Calculated properties

DFT-r2SCAN predicts that CuAu₃InSb (space group R3m) (remark: doubtful: the cell and its end members may not have kept one structure) has a mixing energy relative to Cu₄InSb and Au₄InSb in the F4̄3m structure of -19.68 meV atom⁻¹.